Computed values

r²SCAN gives substitutional B on the C site at the (4,2) single Shockley stacking fault on the (0001) plane in SiC (space group P6₃mc, hexagonal) (6H polytype, Zhdanov symbol read towards the Si-terminated face, charge state q = -1) a Bader charge of B at the site nearest the fault plane of -2.93 e, a nearest-neighbour distance of B at the site closest to the fault plane of 1.908 angstrom, a net atomic charge of B from Bader analysis, far from the fault of -2.93 e and a nearest-neighbor distance of B far from the fault of 1.908 angstrom.
r2SCAN+rVV10 gives one NO molecule in organosilicate glass (SiCOH) with two methyl groups to three Si (modelled as Si27C18O45H54) (at one cell's bottleneck, centred 1.74 Å from the nearest atom of the undisturbed glass, closest contact O to H 2.51 Å) (remark: not checked against measurements; the glass is a bond-switching model; the search can miss sites where the gas takes an electron or reacts; what the saddle joins is unconfirmed; a structure isn't fully relaxed; the top is approximate, as no saddle converged) a bottleneck energy of the easiest diffusion path through the glass, relative to the most stable site of 0.18 eV.
LDA predicts that perovskite-type LaScO₃ (Pnma phase, (001) film biaxially strained by 0%) (remark: not checked against measurements) has a strain energy relative to the unstrained cell of 0.3 meV per formula unit and a mean in-plane stress (positive for tension) of 0.2 GPa.
ωB97M-V//r2SCAN+rVV10 predicts that the reaction O-[C4H12NSi]* + HfCl4 → O-HfCl3* + [C4H12NSi]Cl at a full inhibitor layer of bis(dimethylamino)dimethylsilane (bound by SiMe2(NMe2)2 + H* → SiC4H12N* + C2H7N; 1.8 per nm²) on amorphous Al₂O₃ surface bearing 7.2 OH groups per nm² (1.11 nm² periodic slab model) (remark: not checked against measurements; one patch of a glass that a learned potential made; the slab has a lower form) has a final-state energy with products adsorbed, relative to reactants at infinite separation of -0.53 eV.